LAK on r²SCAN geometries predicts that an O atom (bonded to 2 In, 1 Ga and 1 Zn; 3.01 Å from the defect) at an O vacancy holding two H (charge 0; as two H on metals; the missing O was bonded to 2 In and 1 Ga; nearest metals Ga at 1.9 Å, In at 2.0 Å, In at 2.5 Å, Zn at 3.1 Å and Ga at 3.4 Å) in amorphous InGaZnO₄ generated with a cooling rate of 3 K/ps (remark: such values missed their lab check; a learned potential made the glass) has an electric quadrupole coupling constant C_Q of the O-17 nucleus of 2.89 MHz.